Calculated properties

Q: What does r2SCAN give for Hf2Cu2Zn (space group P4/mbm)?
A: The unscreened plasma energy of free electrons is 3.57 eV, the least unscreened plasma energy over polarisations is 2.37 eV, the lowest plasmon is 15.68 eV, the plasmonic quality −ε1/ε2 at 633 nm is 0.10, the sunlight absorbed by an opaque piece is 43 % and the daylight through a 10 nm film is 25 %.

Task: estimate the r2SCAN result for LaTiSbO6 (space group Pna2_1).
Answer: calculated least direct gap 3.28 eV and calculated band gap with spin-orbit coupling 3.20 eV

Task: estimate the r2SCAN+U result for CrZrSnO6 (space group P4_2nm).
Answer: Neel temperature 9.2 K, mean field temperature 12 K, Curie Weiss temperature 4.2 K, magnon bandwidth 4.2 meV and fastest magnon speed 0.85 km/s

Task: estimate the r2SCAN result for BaIn6 (space group P4/nbm).
Answer: permittivity at 633 nm (ε1) -3.3 and permittivity at 633 nm (ε2) 29